DFT results

the (001) InGaS3 surface (space group C2/m, monoclinic) (slab thickness = 7.0 Å) was studied in r2SCAN meta-GGA (remark: doubtful: a label or description may not fit the structure that was computed), where its surface energy σ equals 0.49 J/m².

thiospinel Co3S4 was studied in r2SCAN meta-GGA, where its density of electronic states g(E) within roughly 0.4 eV on either side of the Fermi level equals 0.675 states/eV per atom.

Within DFT (PBEsol), W2CoIr3 (space group R-3m, rhombohedral) (remark: not the ground state; doubtful: the cell and its end members may not have kept one structure) is found to have an energy of mixing ΔE_mix (reference states: WCo2 and WIr2, both in space group Fd-3m) of -94.00 meV atom⁻¹.

When SrHfO3 (Pnma) is measured, the formation enthalpy is -426.26 kcal/mol (298 K). SrHfO3 (space group Pnma) was studied in DFT (PBEsol), where its formation energy from the elements equals -3.43 eV/atom.

A 2D form of trigonal FeGa2S4 (1L nanosheet) was studied in DFT-LDA, where its workfunction equals 4.35 eV.

Within DFT (PBE), the (100) AgCuAs2Te2 surface (space group Pmn21, orthorhombic) (slab thickness = 8.7 Å) is found to have a mean nearest-neighbour (NN) spacing of 2.511 Å, a distance between the top and bottom atomic planes of the slab of 7.138 Å and a minimum nearest-neighbour distance of 2.386 Å.

Within PBE+D3(BJ), a 2D form of ZrSSe (space group P-3m1, trigonal) (3-layer stack) is found to have a mean nearest-neighbour (NN) spacing of 2.613 Å, a geometric thickness (center to center of the outermost atoms) of 15.45 Å and an average interlayer spacing of 6.092 Å.

Within DFT (PBEsol), Se_Cl in Cd2PCl (space group R3m, rhombohedral) (at a (0001) biaxial strain of +2.4% (ordered structure's axes), site fraction 1/7) is found to have a lattice parameter a of 4.392 Å and an average of the 4 shortest interatomic distances from the doping site of 2.665 Å.

The (100) surface of Cs2S3 (space group Cmc21) (11.4 Å film) was studied in r2SCAN meta-GGA, where its conduction band minimum below the vacuum level equals 2.49 eV.

Within DFT (PBE), the (110) CaF2-type NiSi2 surface (slab thickness = 7.7 Å) is found to have a density of electronic states g(E) within roughly 0.2 eV on either side of the Fermi level of 0.278 states/eV per atom.

WHfMo2Se8 (space group Pmm2, orthorhombic) was studied in GFN1-xTB (tight binding) (remark: doubtful: it relaxed to a cell whose proportions differ from the given one's by over 8%), where its bulk elastic modulus equals 44 GPa.

Within LDA (VWN), the (010) Nb3CN2 surface (space group Immm, orthorhombic) (slab thickness = 8.8 Å) (remark: doubtful: it includes the strain energy of another functional's geometry) is found to have a surface energy σ of 1.86 J/m².